1. am-InGaZnO4, Ga atom (bonded to 5 O; 3.89 Å from the defect) at an O vacancy holding one H (charge -1; as H on metal; the missing O was bonded to 1 In and 3 Zn; nearest metals In at 1.4 Å, Zn at 2.2 Å, Zn at 2.4 Å, Zn at 3.0 Å and In at 3.2 Å): DFT (r2SCAN) (remark: not checked against measurements; a learned potential made the glass; metals trap two of the electrons, and in HSE06 such forms are almost never as stable as charge +1; includes a lasting rearrangement of the glass; without the cell's charged background, about 0.2 eV higher per unit of positive charge; with the core hole its sign may differ) ΔEB(Ga 1s, initial state) with respect to the pristine-film Ga average -0.09 eV, initial-state chemical shift of the Ga 1s XPS binding energy from the same atom's defect-free value 0.06 eV